{"compound": "LaIr2Al2", "space_group": "P4/nmm", "system": "(100) surface, 10.7 Å film", "method": "r2SCAN meta-GGA", "average nearest-neighbor distance [angstrom]": 2.589, "z_max − z_min of the slab's atomic positions [angstrom]": 9.014, "shortest interatomic contact [angstrom]": 2.412}
{"compound": "cubic PtIn2", "space_group": "Fm-3m", "system": "(311) surface, 3.8 Å film", "method": "N12", "remark": "doubtful: it includes the strain energy of another functional's geometry", "surface energy per unit area [J m-2]": 1.0}
{"compound": "tetragonal Ti2CrIr", "space_group": "P4/mmm", "method": "PBEsol+DMFT", "maximum PM-phase persistent d-shell moment [μB]": 0.617, "maximum instantaneous local moment of a d shell [μB]": 2.087}
{"compound": "hexagonal SrCo3B2", "space_group": "P6/mmm", "system": "neutral B-site vacancy, 36-atom cell", "method": "DFT (PBEsol)", "near-Fermi-level density of states (DOS, window half-width ≈ 0.4 eV) [states/eV per atom]": 0.688}
{"compound": "cubic CrAl7", "space_group": "Fm-3m", "system": "neutral interstitial He, 32-atom cell, Al-rich", "method": "HSE06 hybrid DFT", "remark": "doubtful: it includes the strain energy of another functional's geometry", "ΔEf [eV]": 4.5}
{"compound": "tetragonal Zr2Au2In", "space_group": "P42/mnm", "method": "DFT (PBEsol)", "mean atomic volume [Å³/atom]": 20}
{"compound": "orthorhombic LuTaN2O", "space_group": "Pmc21", "method": "r2SCAN meta-GGA", "unit-cell parameter a [angstrom]": 7.781, "cell length b [angstrom]": 5.415, "lattice constant c [angstrom]": 5.674}
{"compound": "orthorhombic ScZr4In", "space_group": "Cmmm", "method": "mBEEF", "near-Fermi-level density of states (DOS, window half-width ≈ 0.2 eV) [states/eV per atom]": 1.060}